[B3LYP-D4/C-PCM with no outer waters] BF4⁻ (aq), tetrahedral, singlet: ZPE correction = 35.9 kJ mol⁻¹, harmonic wavenumber of the symmetric B–ligand stretch = 749 cm-1, co-ordination number of the boron centre = 4
[scalar-relativistic r²SCAN] an isolated pair of neutral W and Pb atoms, lowest electronic state found, positive if the Pb end is positive: dipole moment with the atoms 0.45 Å apart = 0.50 D, dipole moment with the atoms 0.5 Å apart = -2.61 D, dipole moment with the atoms 0.6 Å apart = -5.80 D, dipole moment with the atoms 0.7 Å apart = -5.63 D, dipole moment with the atoms 0.8 Å apart = -4.96 D, dipole moment with the atoms 0.9 Å apart = -4.96 D
[RPBE] Si diffusion along the Σ5 (310)[001] symmetric tilt grain boundary in fcc Cu (remark: the same calculation in r2SCAN missed its lab check): E_a along [001], with any defect formation energy included = 0.57 eV, E_a along [1-30], with any defect formation energy included = 1.05 eV, activation energy difference relative to bulk diffusion, along the easiest direction = -0.99 eV, Q_gb − Q_v + E_seg (minimum over directions, E_seg < 0 for segregation) = -1.30 eV
[r²SCAN+rVV10] pristine C54-TiSi2(001), full inhibitor layer of butanal (bound by butanal → C4H7O* + H*), 1.57 nm² cell, 3.8 molecules per nm² (remark: the slab has a lower form): widest pinhole diameter upon removal of the most weakly adsorbed molecule = 3.1 Å, van der Waals footprint of the molecules as a fraction of the surface area = 0.89, largest opening diameter = 2.0 Å, mean molecular height above the surface, measured to the topmost atom = 5.3 Å
[r²SCAN with semicore states] amorphous Ga-Zn oxide (Ga:Zn = 1:1), O atom (bonded to 2 Ga and 1 Zn at 1.85 to 2.10 Å), defect-free, quenched sample 2 (remark: such values missed their lab check; a learned potential made the glass): C_Q(¹⁷O) = 5.35 MHz
[transition-state theory on rev-vdW-DF2//r²SCAN+rVV10] W (110), bare, trimethylaluminium adsorbed on a full inhibitor layer of (dimethylamino)trimethylsilane (bound by SiMe3(NMe2) → SiC5H14N* + ½ H2; 2.0 per nm²), less one molecule per cell,, 1.48 nm² cell (remark: not checked against measurements; with estimated vibrations): k_B T² d ln k_des/dT for molecular desorption at 250 °C = 1.87 eV, log10 of the first-order rate constant for molecular desorption in s⁻¹ at 150 °C = -3.0, log10 of the first-order rate constant for molecular desorption in s⁻¹ at 250 °C = 1.2, log10 of the first-order rate constant for molecular desorption in s⁻¹ at 350 °C = 4.1
[transition-state theory on r²SCAN-D4//PBE0-D3(BJ)] the gas-phase reaction SiMe(NMe2)3 → SiHMe(NMe2)2 + MeN=CH2 (remark: not checked against measurements): log10 of the high-pressure-limit rate constant in s⁻¹ at 200 °C = -22.1, log10 of the high-pressure-limit rate constant in s⁻¹ at 300 °C = -15.9, log10 of the high-pressure-limit rate constant in s⁻¹ at 400 °C = -11.6
[optB86b-vdW on r²SCAN geometries] cubic TiC (Fm-3m), vacancy-mediated migration of Cu, on C's site, paired with a vacancy of C (remark: not checked against measurements; activation energies built on it missed their lab check): migration barrier in all three dimensions = 2.71 eV, E_saddle,max (solute hops) − E_min (solute–vacancy pair) = 1.23 eV
[r²SCAN+rVV10] isolated In atom on defective free-standing ML GaS (one V_S, upper face), at the transition state for passing through: deformation energy of the sheet = 4.92 eV
[harmonic transition-state theory on rev-vdW-DF2] reaction HI* → H* + I* on Ni/Si-terminated NiSi(010) (axes b < a < c) (remark: this method missed its lab check on barriers; no saddle was found on the path): log10 of the forward rate constant in s⁻¹ at 200 °C = 12.8, log10 of the forward rate constant in s⁻¹ at 300 °C = 13.0, log10 of the forward rate constant in s⁻¹ at 400 °C = 13.1, log10 of the reverse reaction rate per site in s⁻¹ at unit coverages and 300 °C = -0.2, log10 of the reaction probability per gas-surface collision at 300 °C = 0.0
[r²SCAN-D4//ωB97X-D3(BJ)] the gas-phase dissociative ionization e⁻ + AlCl3(OH2) → AlCl2(OH2) + Cl⁺ + 2 e⁻ (remark: not checked against measurements): thermochemical threshold E_th(0 K) = 18.17 eV
[CCSD(T)//ωB97X-D3(BJ)] gaseous CoOF, name: fluorooxocobalt (remark: not checked against measurements; a ground state's spin is unsure): adiabatic ionization energy = 11.63 eV
[PBE0-D3(BJ)//ωB97X-D3(BJ)] gas-phase ion-pair formation e⁻ + AsHMe → AsH⁻ + CH3⁺ + e⁻ (remark: not checked against measurements): thermochemical threshold E_th(0 K) = 11.47 eV
[HSE06] Si, point defect Zr_{i}, charge 0, spin 1, about C3v symmetry, nucleus: Si with 4 Si at 2.33 to 2.35 Å, 4.54 Å from the atom with the most spin, mean of 6 alike (remark: the ground state is unsure; not fully relaxed; the isotropic part lacks core polarization): A_iso(²⁹Si) = -9.01 MHz, ²⁹Si anisotropic HFCC A_aniso (A∥ = A_iso + 2A_aniso) = -0.14 MHz
[LAK ΔSCF on r²SCAN geometries] a-In-Zn-O (cation ratio In:Zn = 2:1), O atom (neighbours In at 2.13 Å (which has 6 O), In at 2.17 Å (5 O), In at 2.18 Å (5 O), In at 2.24 Å (5 O)), defect-free, quenched sample 2 (remark: not checked against measurements; a learned potential made the glass): ΔE_B(O 1s) with respect to the pristine-film O average = -0.09 eV
[TASK on r²SCAN geometries] InGaZnO4 (R3m) with Zr on 6.25% of the In sites (7.7×10²⁰ cm⁻³), crystal with Ga and Zn in separate layers, periodic array of neutral dopants, at the undoped r2SCAN lattice, no spin-orbit coupling (remark: the same calculation in HSE06 missed its lab check): computed band-gap change ΔE_g for jellium electron doping of the pure host to the same carrier concentration = -0.023 eV, upward shift of the absorption onset energy (pristine host, same electron density, uniform neutralising background) = 0.906 eV, electron effective mass from the plasma frequency (undoped host in jellium, same n) = 0.399 m_e, unscreened plasma energy ħω_p of the undoped host at the same electron density in jellium = 1.63 eV